At the r²SCAN level, trigonal Co3Al2Si in No. 164 shows a plasma frequency anisotropy ω_p,mid/ω_p,max along the principal axes of 1, a solar absorptance α_s (flat surface) of 50 %, a daylight transmittance at a film thickness of 200 nm of 0.00 %, a plasmonic quality factor −ε_1/ε_2 at 555 nm of 0.00, a reflectivity at 555 nm of 39 % and a reflectance difference between polarizations at 555 nm of 1 points.
According to r²SCAN, AlGeO3 in P-31m (temperature: 300, grain: 5) has a lattice thermal conductivity along the most conductive direction at 300 K (BTE, r2SCAN) of 50.60 W/(m·K), an isotope-pure κ_ph at T = 300 K, averaged over directions (BTE, r2SCAN) of 46.37 W/(m·K), a fractional four-phonon contribution to the inverse lifetime of heat-carrying phonons at 300 K from Boltzmann transport theory at the r2SCAN level of 2.0 %, a mean free path above which phonons carry half of the heat at 300 K (Boltzmann transport, r²SCAN) of 207.3 nm, a κ_ph,a (300 K, r2SCAN BTE) of 50.60 W/(m·K) and a component of the lattice thermal conductivity tensor along b at 300 K (DFT-r2SCAN, BTE) of 50.60 W/(m·K).
At the r²SCAN level, cubic Ce3Sn in No. 221 shows a rigidity modulus of 31 GPa and a Young's modulus (Y) of 73 GPa.
According to time-dependent r2SCAN, orthorhombic Mo2CrIr5 in No. 38 has an energy loss at the strongest EEL peak by time-dependent density functional theory of 29.6 eV.